Relaxed structures from a DFT study of the aqueous cleavage of the Si-N bond of Si(CH3)(NH2)2-NHSiH3 (a cluster model of SiCN) by HF2⁻ with NH4⁺; 3 further explicit waters, its parts already together

They can include metastable forms and fragments. Learned potentials proposed many of the starting structures.

The reactants' complex (1 C, 2 F, 22 H, 4 N, 3 O and 2 Si atoms, singlet), relaxed in B3LYP-D4 in a continuum of water:
34
pbc="F F F"
C -0.637 -0.323 -3.134
Si -0.337 0.733 -1.652
N -1.373 0 -0.331
N -0.874 2.368 -1.682
N 1.286 0.705 -1.129
Si 2.601 -0.375 -1.47
F 0.165 -2.649 2.441
F -0.963 1.077 2.11
N 1.298 -0.281 2.54
O -2.013 -1.223 3.106
O -0.3 3.399 1.002
O -0.329 -2.594 -0.075
H -0.378 -1.376 -2.941
H -1.704 -0.275 -3.41
H -0.043 0.032 -3.991
H -1.239 0.462 0.608
H -1.105 -1.008 -0.21
H -1.875 2.536 -1.794
H -0.364 3.002 -2.299
H 1.509 1.437 -0.448
H 2.136 -1.387 -2.442
H 3.061 -1.055 -0.23
H 3.761 0.36 -2.035
H -2.379 0.024 -0.539
H 2.007 -0.141 1.815
H 0.475 0.357 2.372
H 1.717 -0.08 3.452
H 0.937 -1.282 2.514
H -1.253 -1.815 2.89
H -1.713 -0.342 2.787
H -0.483 3.153 0.067
H -0.538 2.576 1.494
H -0.914 -3.334 -0.294
H -0.139 -2.682 0.907

The products' complex (1 C, 2 F, 22 H, 4 N, 3 O and 2 Si atoms, singlet), relaxed in B3LYP-D4 in a continuum of water:
34
pbc="F F F"
C -1.481 -2.588 1.987
Si -0.229 -2.001 0.718
N -1.596 -0.675 0.014
N 0.84 -0.661 1.004
N -0.144 2.335 1.025
Si 0.719 3.087 2.312
F 1 -3.142 1.15
F 0.913 2.564 -1.658
N 2.091 0.222 -1.46
O 0.135 -1.198 -3.157
O -0.336 -2.669 -0.842
O -1.09 1.157 -2.38
H -2.315 -3.109 1.487
H -1.915 -1.737 2.537
H -1.04 -3.28 2.719
H -2.44 -1.17 -0.286
H -1.893 -0.018 0.74
H 1.723 1.216 -1.551
H 0.46 0.283 1.138
H 1.746 -0.171 -0.545
H 0.157 2.615 3.603
H 0.688 4.58 2.338
H 2.144 2.681 2.209
H -1.3 -0.103 -0.79
H -0.067 -1.749 -2.367
H 3.113 0.197 -1.504
H -1.162 2.399 1.032
H 1.681 -0.347 -2.219
H -0.371 -0.368 -3.001
H 1.611 -0.827 1.649
H 0.21 2.462 0.065
H 0.229 -3.449 -0.944
H -1.736 1.675 -2.882
H -0.343 1.786 -2.139

An intermediate (1 C, 2 F, 22 H, 4 N, 3 O and 2 Si atoms, singlet), relaxed in B3LYP-D4 in a continuum of water:
34
pbc="F F F"
C 2.371 2.284 1.117
Si 1.386 1.088 0.05
N -0.214 1.367 1.296
N 0.372 1.679 -1.258
N 1.34 -0.606 0.458
Si 2.394 -1.814 -0.168
F -2.569 -0.126 0.631
F 2.682 0.772 -1.076
N -1.396 -0.556 -1.739
O -0.839 -3.306 -1.013
O -1.337 -2.252 1.476
O -3.435 2.229 -0.184
H 2.438 1.911 2.153
H 1.874 3.268 1.16
H 3.394 2.436 0.743
H -0.502 2.349 1.328
H -1.058 0.819 1.051
H -0.365 2.352 -1.051
H 0.866 1.977 -2.097
H 0.603 -0.961 1.065
H 3.83 -1.565 0.129
H 2.029 -3.099 0.491
H 2.283 -2.035 -1.636
H 0.03 1.114 2.257
H -1.98 -0.424 -0.875
H -1.972 -0.471 -2.58
H -0.976 -1.501 -1.695
H -0.663 0.202 -1.718
H -0.984 -3.03 -0.074
H -0.028 -3.836 -1.001
H -1.917 -2.765 2.058
H -1.864 -1.448 1.212
H -3.125 1.342 0.133
H -2.668 2.602 -0.644

An intermediate (1 C, 2 F, 22 H, 4 N, 3 O and 2 Si atoms, singlet), relaxed in B3LYP-D4 in a continuum of water:
34
pbc="F F F"
C 0.895 2.34 1.799
Si 0.856 1.547 0.11
N 1.703 -0.131 0.874
N 2.103 1.56 -1.086
N -0.607 0.454 -0.226
Si -1.895 1.033 -1.343
F 0.021 2.836 -0.665
F 0.405 -1.999 -0.944
N -1.871 -0.187 2.185
O -1.674 -3.017 -2.224
O 1.428 -0.578 -2.981
O -0.201 -3.104 1.384
H 0.725 3.425 1.741
H 0.105 1.907 2.435
H 1.856 2.159 2.305
H 2.684 0.019 1.13
H 1.231 -0.442 1.729
H 3.017 1.155 -0.897
H 2.198 2.401 -1.652
H -0.281 -0.49 -0.55
H -1.311 1.423 -2.638
H -2.644 2.124 -0.692
H -2.788 -0.135 -1.532
H -2.39 0.587 2.607
H -2.535 -0.953 2.056
H -1.192 -0.501 2.882
H -1.086 0.224 0.72
H 1.665 -0.927 0.222
H -2.382 -2.365 -2.121
H -0.903 -2.625 -1.742
H 1.061 -1.193 -2.305
H 1.663 0.211 -2.442
H 0.043 -2.735 0.498
H 0.1 -4.023 1.36

An intermediate (1 C, 2 F, 22 H, 4 N, 3 O and 2 Si atoms, singlet), relaxed in B3LYP-D4 in a continuum of water:
34
pbc="F F F"
C -2.998 -0.197 1.742
Si -1.635 0.725 0.837
N -0.076 0.942 1.559
N -1.913 1.115 -0.855
N -0.835 -1.149 0.126
Si -0.17 -2.283 1.329
F -2.157 2.28 1.361
F 1.423 -0.804 -1.585
N 0.677 1.736 -1.925
O 2.561 2.725 0.062
O 1.145 -3.296 -2.309
O 3.138 0.041 0.177
H -3.181 -1.218 1.375
H -3.938 0.369 1.641
H -2.77 -0.263 2.818
H 0.768 0.511 1.196
H 0.139 1.861 1.938
H -2.582 1.87 -1.007
H -2.127 0.358 -1.503
H -1.599 -1.593 -0.394
H -0.965 -2.221 2.571
H 1.232 -1.895 1.588
H -0.214 -3.663 0.789
H -0.092 -0.958 -0.575
H 1.272 2.275 -1.268
H 0.695 2.163 -2.854
H -0.314 1.673 -1.561
H 1.038 0.75 -1.954
H 2.789 1.771 0.204
H 2.071 2.983 0.857
H 1.902 -3.516 -2.87
H 1.281 -2.345 -2.055
H 2.95 -0.406 1.016
H 2.485 -0.342 -0.473

An intermediate (1 C, 2 F, 22 H, 4 N, 3 O and 2 Si atoms, singlet), relaxed in B3LYP-D4 in a continuum of water:
34
pbc="F F F"
C 2.828 0.725 0.376
Si 1.578 -0.362 -0.481
N 0.667 -0.745 1.253
N -0.002 0.507 -0.953
N 1.707 -2.059 -0.768
Si 2.24 -2.82 -2.229
F -1.697 -2.138 0.959
F 2.144 -0.039 -2.084
N -2.26 4.239 0.699
O -3.022 -0.142 1.89
O -1.107 1.791 1.314
O -1.863 -1.595 -1.54
H 3.677 0.974 -0.277
H 3.214 0.246 1.29
H 2.347 1.67 0.684
H -0.208 -1.31 1.163
H 1.292 -1.258 1.881
H -0.44 1.049 -0.171
H 0.141 1.147 -1.74
H 1.407 -2.704 -0.039
H 2.184 -4.286 -1.987
H 1.372 -2.521 -3.398
H 3.635 -2.471 -2.6
H 0.408 0.116 1.746
H -2.558 4.767 1.523
H -0.712 -0.197 -1.263
H -1.601 4.838 0.194
H -3.084 4.147 0.1
H -3.166 -0.293 2.836
H -2.534 -0.955 1.563
H -1.547 2.667 1.105
H -1.833 1.173 1.564
H -1.82 -1.88 -0.578
H -1.387 -2.281 -2.031

An intermediate (1 C, 2 F, 22 H, 4 N, 3 O and 2 Si atoms, singlet), relaxed in B3LYP-D4 in a continuum of water:
34
pbc="F F F"
C -1.069 1.222 -0.332
Si -1.073 -0.684 -0.157
N -3.059 -0.759 -0.013
N 0.84 -0.847 -0.575
N -0.84 -0.642 1.666
Si -1.066 -2.012 2.69
F -1.35 -0.947 -1.882
F -1.088 -2.421 -0.029
N 2.616 2.335 -0.063
O 1.792 0.237 2.158
O 2.201 1.207 -2.501
O -0.097 0.444 -3.881
H -1.158 1.563 -1.375
H -0.138 1.647 0.077
H -1.898 1.678 0.237
H -3.404 -1.722 0
H -3.407 -0.306 0.836
H 1.077 -1.801 -0.857
H 1.429 -0.616 0.232
H 2.379 1.637 -1.599
H -1.019 -1.544 4.106
H -2.364 -2.729 2.532
H 0.018 -3.014 2.525
H -3.509 -0.294 -0.807
H 3.574 2.66 0.088
H 2.008 3.145 0.078
H -1.187 0.223 2.083
H 2.403 1.669 0.687
H 2.246 -0.429 2.695
H 1.141 -0.225 -1.336
H 0.858 -0.1 2.059
H 3.017 0.737 -2.73
H -0.586 -0.055 -3.195
H 0.713 0.745 -3.415

An intermediate (1 C, 2 F, 22 H, 4 N, 3 O and 2 Si atoms, singlet), relaxed in B3LYP-D4 in a continuum of water:
34
pbc="F F F"
C 1.195 -2.354 0.359
Si 0.711 -0.749 1.262
N 0.19 0.929 2.156
N -1.206 -0.947 0.808
N 0.898 0.367 -0.357
Si 2.511 1.049 -0.718
F 2.318 -0.361 1.71
F 0.378 -1.503 2.758
N -0.212 -1.367 -2.826
O -3.081 1.354 1.316
O -1.053 2.243 -0.035
O -2.027 0.848 -2.138
H 0.333 -2.909 -0.046
H 1.717 -3.03 1.056
H 1.883 -2.165 -0.481
H 1.011 1.389 2.557
H -0.451 0.753 2.934
H -1.361 -1.053 -0.199
H -1.544 -1.812 1.239
H 0.58 -0.189 -1.166
H 2.4 1.741 -2.026
H 2.85 2.032 0.329
H 3.51 -0.031 -0.823
H -0.273 1.608 1.514
H -0.324 -2.224 -2.279
H -0.758 -1.499 -3.681
H 0.199 1.17 -0.319
H 0.768 -1.341 -3.12
H -2.335 1.814 0.801
H -1.852 -0.198 1.113
H -3.027 1.713 2.213
H -0.924 3.181 -0.233
H -1.669 1.391 -1.38
H -1.356 0.149 -2.3

An intermediate (1 C, 2 F, 22 H, 4 N, 3 O and 2 Si atoms, singlet), relaxed in B3LYP-D4 in a continuum of water:
34
pbc="F F F"
C -0.443 -1.089 3.169
Si 0.175 -0.595 1.43
N 1.478 0.592 1.9
N -1.177 -1.846 0.582
N 0.642 -0.149 -0.552
Si 2.02 -1.013 -1.298
F -1.005 0.66 1.228
F 1.282 -1.9 1.224
N -1.974 -0.507 -2.873
O -0.152 3.356 -1.579
O -2.269 1.587 -1.044
O 1.882 2.636 0.217
H -0.525 -0.195 3.811
H 0.265 -1.777 3.66
H -1.433 -1.577 3.177
H 2.362 0.124 2.105
H 1.223 1.082 2.76
H -1.003 -2.141 -0.383
H -1.226 -2.706 1.134
H -0.188 -0.221 -1.151
H 3.219 -0.823 -0.461
H 1.658 -2.432 -1.474
H 2.259 -0.407 -2.632
H -1.904 1.249 -0.203
H -1.171 -0.426 -3.503
H -1.939 -1.451 -2.478
H 0.847 0.858 -0.541
H -2.808 -0.475 -3.464
H 0.55 3.09 -0.945
H -2.115 -1.434 0.596
H -0.897 2.734 -1.408
H -2.159 0.829 -1.687
H 1.778 1.86 0.884
H 2.747 2.506 -0.2
